Calculated properties

Q: What does HSE06 ΔSCF on r²SCAN+rVV10 geometries give for a surface Hf atom (bonded to 6 O, and to Cl of the adsorbate; 1.1 Å below the adsorbate-free surface's top heavy atom) beside intact adsorbed MoO2Cl2 on hydroxylated (001) surface of monoclinic HfO₂ with 7.6 bridging OH groups per nm² (adsorbed at an areal density of 0.95/nm²) (remark: its lab check passed, but had no case like this; less sure for a transition metal in a compound)?
A: The core-level Hf 4f7/2 binding-energy shift (relative to the substrate's own line) is -0.06 eV.